crystal  space group  functional  elastic constant C13 [GPa]  elastic constant C33 [GPa]  elastic constant C44 [GPa]  Poisson's ratio (Hill average)  longitudinal speed of sound in a polycrystal [km/s]  transverse speed of sound in a polycrystal [km/s]
ordered Nb0.5Ta0.5C  P4/mmm  AM05  151.3  718.8  172.8  0.240  7.419  4.340
PbCdSe2  R-3m  GGA-PBE  40.10  78.47  23.92  0.324  3.317  1.694
LiAu3O2  R-3m  LDA  112.5  133.8  7.22  0.473  3.298  0.742
chalcopyrite zinc silicon phosphide  -  r²SCAN  67.89  148.2  77.56  0.236  7.134  4.192